First-principles data

1. C₂₈H₂₈CoN₂O₆ [P-1]: r²SCAN+rVV10 shifted to the HSE06 gap refractive index in the long-wavelength limit 1.81, ion-clamped dielectric constant 3.28, real refractive index (589 nm) 1.88, Δn(λ → ∞) 0.420, birefringence at 589 nm 0.501, Abbe number 15
2. YTi₄N₆ [Cmcm]: r2SCAN meta-GGA (remark: metallic, and in good metals electrons carry most of the heat) K/G 1.50, longitudinal sound velocity 9.27 km s⁻¹, transverse speed of sound 5.51 km s⁻¹, average speed of sound 6.10 km s⁻¹, characteristic Debye temperature Θ 830 K, minimum lattice contribution to the thermal conductivity 2.4 W m-1 K-1
3. Y2CSe [P63/mmc]: r2SCAN meta-GGA splitting of the top two valence bands 0.00 eV
4. Gd3NbO7 [Pc]: r2SCAN meta-GGA volume 14.1 Å^3/atom
5. BaPdO2 [P4/mmm]: r2SCAN meta-GGA O quadrupolar coupling constant CQ (absolute value) 10.2 MHz, highest pure quadrupole resonance frequency of oxygen 3.05 MHz
6. Tl₃Y₂BiSe₆ [C2/m]: r²SCAN+rVV10 number of electrons in occupied 6p states per Bi atom 2.2, number of electrons in occupied 4p states per Se atom 4.6, centroid of the occupied Se 4p PDOS (E_VBM = 0) -2.59 eV
7. Na₂PbInBr₅ [Cmc2₁]: r²SCAN+rVV10 number of electrons in occupied 4p states per Br atom 5.5, centroid of the occupied Br 4p PDOS (E_VBM = 0) -1.98 eV
8. La₂InBi₅ [Cmmm]: r²SCAN+rVV10 In quadrupolar coupling constant CQ (absolute value) 81.9 MHz, highest pure quadrupole resonance frequency of indium 13.1 MHz
9. MgMnSn₄ [I4/mcm]: r²SCAN+SOC anisotropy constant K 0.98 MJ/m³, magnetic anisotropy energy (MAE) 0.85 meV per magnetic atom
10. Ba₂YAlO₅ [P2₁/c]: r²SCAN shifted to the HSE06 gap 589 nm refractive index along an indicatrix axis inclined at 9° to a 1.88, b-axis refractive index at 589 nm 1.89, refractive index approximately perpendicular to (001) at a wavelength of 589 nm 1.91
11. Os₂O₅ [C2/c]: r2SCAN meta-GGA E_coh (SOC) 5.35 eV atom⁻¹
12. Rb₃Cu₂CdCl₉ [P-3m1]: r²SCAN+rVV10 ΔHf -1.54 eV atom⁻¹
13. KBi4F13 [I-4]: r²SCAN shifted to the HSE06 gap refractive index perpendicular to the c axis at 589 nm 1.77, refractive index along the c axis at 589 nm 1.78
14. Ir₂GeSi [Pmn2₁]: r2SCAN meta-GGA calculated energy gap including spin-orbit interaction 0.00 eV
15. LaSnSb [Cmcm]: r²SCAN+rVV10 ε2 at 0.5 eV excluding the intraband (Drude) term 74, ε2 at 0.75 eV excluding the intraband (Drude) term 54, ε2 at 1 eV excluding the intraband (Drude) term 44, ε2 at 1.25 eV excluding the intraband (Drude) term 33, ε2 at 1.5 eV excluding the intraband (Drude) term 25, ε2 at 2 eV excluding the intraband (Drude) term 20
16. Mg3RhIr2In3 [P-62m]: r2SCAN meta-GGA ε′(633 nm) -1.6, imaginary part of the dielectric function at 633 nm 15
17. Zr₄SiAs [P4/mcc]: r2SCAN meta-GGA bulk modulus B0 132 GPa
18. Ra6Po5 [C2/m]: r²SCAN+rVV10 number of interstitial electrons per formula unit 0.56
19. Ba₃Zn₄Ga₄ [Immm]: r2SCAN meta-GGA reflectance at 450 nm 46 %, reflectance at 550 nm 47 %, reflectance at 633 nm 51 %, reflectance at 650 nm 52 %
20. Ca8AuIn2 [C2/m]: r2SCAN meta-GGA unscreened intraband plasma energy 1.91 eV, smallest principal Drude plasma energy ħω_p 1.65 eV, ħω of the lowest plasmon 10.40 eV, plasmonic quality factor −ε1/ε2 at 633 nm 0.59, solar absorptance αs (opaque) 41 %, visible transmittance T_vis at a film thickness of 10 nm 38 %
21. V-phase Mg₂Cu₆Al₅: r2SCAN meta-GGA plasma frequency ωp 4.23 eV, rms band velocity at the Fermi level 6.74 ×10⁵ m/s, ρλ 19.4 ×10⁻¹⁶ Ω m²
22. LaPd₂P₂ [P4/nmm]: r2SCAN meta-GGA Pd–P nearest-neighbor distance 2.42 Å, La–P nearest-neighbor distance 3.20 Å
23. Ca₂RuPtN [P4/mmm]: r2SCAN meta-GGA ε2 at 0.5 eV excluding the intraband (Drude) term 24, ε2 at 0.75 eV excluding the intraband (Drude) term 29, ε2 at 1 eV excluding the intraband (Drude) term 33, ε2 at 1.25 eV excluding the intraband (Drude) term 18, ε2 at 1.5 eV excluding the intraband (Drude) term 14, ε2 at 2 eV excluding the intraband (Drude) term 6.9
24. RbCeSe4 [P4/nbm]: r²SCAN+rVV10 conduction-band effective mass 0.98 m₀